Calculated properties

formula & case & theory & height h of S above the top atoms of the bare surface [Å] & S–Ru NN distance [Å] & Bader charge on S [e] \\
\hline
S adsorbed on Ru(10$\bar{1}$1) & S at its most stable site, 1.5 atoms/nm² & rev-vdW-DF2 & 1.28 & 2.37 & -0.46 \\